Computed values

## 211 MAX phase AlCNb2
r²SCAN+D3(BJ)+SOC results
density of states within about 0.4 eV of the Fermi level: 0.340 states/eV per atom

## (001)-oriented monoclinic Ge2MgO6Sn surface (C2/c), 5.4 Å slab
LDA results
electron affinity: 3.3 eV

## (11-20)-oriented rhombohedral AsHgP surface (R3m), 8.7 Å slab
HISS+SOC results
electron affinity: 4.6 eV

## TiCrAl6 (P4/mmm), neutral Al vacancy (next to 8 Al and 4 Ti), 32-atom cell
HISS results
density of states within about 0.4 eV of the Fermi level: 0.270 states/eV per atom
spin polarisation near the Fermi level: -37.71 %
net spin moment of the cell: 14.51 μB
largest spin moment on one atom: 3.492 μB

## HfZr2NbN4 (P4/mmm), (110) surface, 11.2 Å film
HSE03 results
work function: 2.2 eV

## orthorhombic MgS4ScTi (Imma), F_S center (next to 1 Mg, 1 Sc and 2 Ti), with 12.5% fluorine
PBEsol+DMFT results
largest lasting moment of a d shell in the paramagnet: 1.192 μB
largest instantaneous moment of a d shell: 1.739 μB

## Se6TaTiZr, Cd_Ti center in a sheet, 1-in-4 replacement
r2SCAN results
work function: 5.2 eV

## La3ZnO (Imma), neutral La vacancy (13-fold site), 30-atom cell, from the pure elements
PBEsol results
remark: doubtful: a label or description may not fit the structure that was computed
formation energy: 1.5 eV

## monoclinic Ba3O8Sr3Zr (C2/m)
LDA results
remark: doubtful: it includes the strain energy of another functional's geometry
formation energy: -3.1 eV per atom

## orthorhombic BiNi2Sc4Zr (Fmmm), Mg_Bi center, 1-in-4 replacement
HSE12 results
density of states within about 0.4 eV of the Fermi level: 0.502 states/eV per atom

## monoclinic ordered In0.8Al0.2P0.8Sb0.2 (Cm), V_In^{×} center (site 2 of 4), supercell of 30 atoms
HSE06 results
calculated widest gap near the Fermi level: 0.484 eV
calculated gap between filled and empty levels: 0.000 eV
largest spin moment on one atom: 0.133 μB

## (10-10)-oriented hexagonal FeGa3Ge2La3 surface (P-62m), 18.5 Å slab
N12 results
density of states within about 0.2 eV of the Fermi level: 0.498 states/eV per atom

## (110)-oriented cubic HHoO surface (F-43m), 3.7 Å slab
HISS results
electron affinity: 1.2 eV

## tetragonal Ca6O8V (I4/mmm), Ca_i^{×} center, 30-atom cell, chemical potentials of the pure elements
r2SCAN results
remark: doubtful: it includes the strain energy of another functional's geometry
formation energy: -2.8 eV

## AgAlTe2 (I-42d), Ir substituting for Ag, 1 in 10
r2SCAN results
lattice constant a: 6.394 Å
lattice constant c: 11.86 Å
mean distance from the doped site to its 4 nearest neighbours: 2.589 Å
change in volume per atom: -1.330 %

## orthorhombic Nb13Ti3 (Amm2), Sc_Ti center (next to 12 Nb and 2 Ti), 1-in-6 replacement
SOGGA results
remark: doubtful: it includes the strain energy of another functional's geometry
substitution energy: 0.5 eV